When monoclinic WSeTe [Pm] is calculated with PBE+D3(BJ), the near-Fermi-level density of states (DOS, window half-width ≈ 0.4 eV) is 0.282 states/eV per atom.
We ran PET-MAD-S 1.6+D3(BJ) (machine-learned potential) on monoclinic NbTaK$_2$O$_6$ [Pm] (-4.5% biaxial strain in the (001) plane) and found that its E$_{strain}$ is 44.88 meV/atom and its ⟨σ$_∥$⟩ (tension positive) is -9.537 GPa.